Q: What does PBEsol give for Ta$_{3}$AuC$_{2}$As [P2$_{1}$/m]?
A: The enthalpy of formation is -0.5 eV atom⁻¹.

Task: estimate the r²SCAN result for Sr$_{3}$Sc$_{4}$O$_{9}$ [R3].
Answer: enthalpy of formation -3.5 eV atom⁻¹

Task: estimate the r²SCAN result for ordered AlAs$_{0.5}$P$_{0.5}$ [P$\bar{4}$m2].
Answer: enthalpy of formation -0.7 eV atom⁻¹

Q: What does r²SCAN give for MnTaO$_{3}$ [R$\bar{3}$]?
A: The enthalpy of formation is -2.4 eV atom⁻¹.